Computed values

* PtPb2 (I4/mcm), (100) surface, 13.9 Å film: r²SCAN calculated band gap 0.00 eV
* Mg3CdZn4O8 (P3m1), neutral Zn vacancy (site 1 of 4), 48-atom cell: GGA-PBEsol (remark: doubtful: the moment doesn't fit the electron count, so bands are partly filled on this k-mesh) net spin moment of the cell 1.269 μB, largest spin moment on one atom 0.273 μB
* MgVN2 (R-3m), (10-10) surface, 4.2 Å film: SevenNet-0 (machine-learned potential) surface energy 2.30 J/m²
* MgV2O2F8, neutral Vac_{F} (site 2 of 3) in a sheet, relative to the pure elements, supercell of 26 atoms: SOGGA (remark: doubtful: it includes the strain energy of another functional's geometry) formation energy 3.70 eV
* VCr2Mn (I4/mmm): PET-OMat-S (machine-learned potential) lowest optical phonon at the zone centre (negative if imaginary) 178.1 cm⁻¹
* Mg2ScZn (I4/mmm), (100) surface, d_slab = 9.0 Å: r²SCAN mean distance to the nearest neighbour 2.855 Å, distance between the film's outermost nuclei 6.913 Å, shortest distance between two atoms 2.747 Å
* La2Ag3CuAl4 (C222), Ba_{La}, 1/6 substitution: GGA-PBEsol density of states within about 0.4 eV of the Fermi level 0.620 states/eV per atom
* SrPb2F6 (Immm), (001) surface, d_slab = 6.2 Å: r2SCAN+rVV10+SOC ionization energy 6.44 eV